1. cubic calcium zirconate: HSE06 calculated minimum direct band gap 5.318 eV
2. W4Se7Te (P3m1, trigonal), -3.6% biaxial strain in the (0001) plane: revPBE calculated minimum direct band gap 1.043 eV